We ran PBEsol ΔSCF on r2SCAN+rVV10 geometries on an Al atom (in C3H7AlO; bonded to O, and to 3 O of the surface) of the adsorbed product of the step O-H* + O-AlMe(OiPr)* → (O)2Al(OiPr)* + CH4 (earlier: AlMe2(OiPr) monomer binds at O-H and loses Me as CH4) on hydroxylated α-Al2O3(0001), with 15.3 bridging OH per nm² (coverage 0.73 per nm²) (remark: its lab check passed, but had no case like this; the product may have lower forms) and found that its core-level Al 2p3/2 binding-energy shift (relative to the substrate's own line) is -0.08 eV.